First-principles data

CuPtZr<sub>4</sub>, thin (100)-oriented layer, approximately 10 Å thick, with Nb on the outermost Zr sites
functional: HSE
work function: 3.93 eV